| Formula | Symmetry | Case | Method | Remark | Electron effective mass m* [m_e] |
|---|---|---|---|---|---|
| antifluorite K<sub>2</sub>Te | - | [001], [110] shear strain component = +4.5% | r2SCAN+D3(BJ) | - | 0.31 |
| LaScAl2O6 | P-3m1 | - | PBEsol | - | 0.40 |
| GeSi3 | Cm | +2% uniaxial strain along [001], other dimensions held | PBE | - | 0.24 |
| MgZnIn4O8 | F-43m | -3% biaxial strain in the (001) plane | PBE | - | 0.21 |
| tetragonal ZnMgO<sub>2</sub> | P-4m2 | ε<sub>biax</sub> = -2.4% in the (110) plane | r2SCAN | - | 0.30 |
| cubic MnK<sub>2</sub>F<sub>6</sub> | - | - | r2SCAN | - | 2.59 |
| Ge3Si7 | R3m | +0.8% biaxial strain in the (010) plane | PBEsol | doubtful: the gap is so narrow that the bands may be inverted | 0.27 |
| rhombohedral ZnCaO<sub>2</sub> | R3m | - | r2SCAN | - | 0.29 |
| tetragonal TaLaCa<sub>2</sub>O<sub>6</sub> | I4/m | - | PBE | - | 0.45 |
| tetragonal ZnCu<sub>2</sub>SiTe<sub>4</sub> | I-42m | under 4 GPa | PBEsol | - | 0.18 |
| Mo<sub>3</sub>WS<sub>8</sub> | - | two-dimensional crystal, uniaxial strain of +4.5% parallel to the shortest primitive vector | r2SCAN | - | 0.38 |
| NaBr | Fm-3m | on the lattice of AgBr | PBEsol | - | 0.29 |
| delafossite RhCuO<sub>2</sub> | - | +1.6% axial strain along [1-100] at fixed cross-section | GLLB-SC | doubtful | 0.58 |
| WSSe | P-6m2 | -2% biaxial strain in the (0001) plane | PBE+D3(BJ) | - | 0.42 |
| orthorhombic HgBaGeSe<sub>4</sub> | Ama2 | [001], [010] shear strain component = +1.8% | r2SCAN | - | 0.47 |
| triclinic Hg<sub>5</sub>CdSe<sub>6</sub> | P1 | - | r2SCAN | - | 0.46 |
| α-PbO | P4/nmm | - | r2SCAN+D3(BJ) | - | 0.33 |
| orthorhombic GaAl<sub>3</sub>Sb<sub>2</sub>As<sub>2</sub> | Cmm2 | +3.6% biaxial strain parallel to (001), zero out-of-plane strain | PBEsol | doubtful: the gap is so narrow that the bands may be inverted | 0.03 |
| monoclinic GeSi<sub>3</sub>O<sub>8</sub> | C2/m | - | PBE | - | 0.44 |
| hexagonal In<sub>2</sub>PI | P-6m2 | under 1 GPa | rev-vdW-DF2 | doubtful: the gap is so narrow that the bands may be inverted | 0.58 |
| tetragonal Hf<sub>2</sub>ZrBa<sub>3</sub>O<sub>9</sub> | P4/mmm | +3% axial strain along [001] at fixed cross-section | revPBE | - | 0.50 |
| monoclinic AlIn<sub>3</sub>N<sub>4</sub> | Pm | ε<sub>biax</sub> = -1.5% in the (001) plane | PBEsol+D3(BJ) | - | 0.09 |
| monoclinic TiSc<sub>2</sub>SiO<sub>7</sub> | Cm | +1% axial strain along [100] at fixed cross-section | PBEsol | doubtful | 3.07 |
| K2PtC2 | P-3m1 | - | PBEsol | - | 0.24 |
| trigonal Sc<sub>2</sub>Ge<sub>2</sub>S<sub>5</sub> | P-3m1 | - | LDA | - | 0.35 |
| Cd6S2SeTe3 | Cm | -2% biaxial strain in the (001) plane | LDA | - | 0.06 |
| cubic perovskite AlLaO<sub>3</sub> | - | ε<sub>biax</sub> = +0.5% in the (001) plane | LAK | - | 0.55 |
| Zr3GeO8 | Pmmm | - | rSCAN | - | 1.01 |
| monoclinic ZrO<sub>2</sub> | P2<sub>1</sub>/c | uniaxial strain ε = -0.75% along [010] | r2SCAN | - | 1.65 |
| monoclinic InGa<sub>3</sub>As<sub>3</sub>Sb | Cm | - | r2SCAN | - | 0.03 |
| rhombohedral Cu<sub>3</sub>AsSe<sub>3</sub> | R3c | - | r2SCAN | - | 0.35 |
| h-BN | P6<sub>3</sub>/mmc | ε<sub>biax</sub> = +1.5% in the (0001) plane | rev-vdW-DF2 | - | 0.52 |